First-principles data

compound & symmetry & system & method & result \\
\hline
TlCa2Mo2ReO12 & C2/c, #15 & - & DFT-r2SCAN & density 5.47 g/cm³; energy above competing phases 22 meV/atom; cohesive energy 5.65 eV/atom \\
TeO2 & P41212, #92 & (104) slab & r2SCAN+rVV10 & surface energy 0.5 J/m2 \\
CsK5Mg6F18 & Cmcm & - & r2SCAN+rVV10 & net moment 0.0 μB/atom \\
Ni3Sn-type La3Al & - & - & DFT-r2SCAN & energy of formation -0.3 eV/atom \\